{"compound": "amorphous InGaZnO4 with a low mass density of 5.24 g cm⁻³", "system": "O atom (bonded to 2 In and 2 Zn; 3.75 Å from the defect) at an O vacancy (charge +2; the missing O was bonded to 1 In, 1 Ga and 1 Zn; nearest metals In at 2.6 Å, Zn at 2.9 Å and Zn at 3.4 Å)", "method": "LAK on r²SCAN geometries", "remark": "such values missed their lab check; a learned potential made the glass; includes a lasting rearrangement of the glass", "¹⁷O quadrupolar coupling constant C_Q [MHz]": 2.98}
{"compound": "a-SiO2 slab with 4.1 surface OH per nm²", "system": "reaction C5H15N2Si* + H* → CH4 + C4H12N2Si* at a full inhibitor layer of tris(dimethylamino)(methyl)silane (bound by SiMe(NMe2)3 + H* → SiC5H15N2* + C2H7N; 1.4 per nm²), supercell area of 1.45 nm²", "method": "transition-state theory on optB88-vdW//r²SCAN+rVV10", "remark": "r2SCAN+rVV10 missed its lab check on layers' densities and losses; one patch of a glass that a learned potential made; the saddle may be that of another motion; the slab has a lower form", "activation energy of the forward reaction from the local Arrhenius slope at 250 °C [eV]": 2.57, "log10 of the forward rate constant in s⁻¹ at 250 °C": -10.7, "log10 of the rate constant of the reverse reaction in s⁻¹ at 250 °C": -17.1}